Simulation summary

With r2SCAN+D3(BJ), we obtain for an arsenic dopant on a tellurium site (4-fold site) in TaTe2Br2 in C2/m (1 in every 16 substituted) a lattice constant a of 6.733 Å, a lattice constant b of 12.35 Å, a lattice constant c of 7.444 Å, a mean distance from the doped site to its 4 nearest neighbours of 2.694 Å and a change in volume per atom of -0.506 %.
With HSE06, we obtain for a neutral Nb vacancy (14-fold site) in Nb3In in P4/mmm (32-atom cell) a density of states within about 0.4 eV of the Fermi level of 0.533 states/eV per atom.